Computed values

In the lab, BeO (P42/mnm) shows a density of 2.69 g/cm³ (β, tetragonal, theoretical density, high-temperature phase) and a = 4.75, c = 2.74 Å (β, high-temperature phase, prepared at 2100 C, X-ray diffraction).
Q: What does DFT-PBEsol give for BeO (P42/mnm)?
A: The ρ is 2.901 g/cm3, the mean NN distance is 1.618 Å, the a-axis lattice constant is 4.614 Å, the unit-cell parameter c is 2.690 Å and the minimum pair distance r<sub>min</sub> around Be sites is 1.618 Å.

Task: estimate the DFT-r2SCAN result for NbW<sub>2</sub> (I4/mmm, no. 139).
Answer: softest optical mode frequency at q = 0 (negative if unstable) 158.4 cm-1

Q: What does GLLB-SC give for NaCl-type SrO (biaxially strained by +2.25% in the (001) plane) (remark: doubtful)?
A: The directionally averaged hole effective mass (harmonic mean) is 1.143 mₑ.

Task: estimate the PBE+D3(BJ) result for GaAlO<sub>3</sub> (R3m, no. 160) (biaxially strained by -1% in the (0001) plane).
Answer: volume 10.4 A^3/atom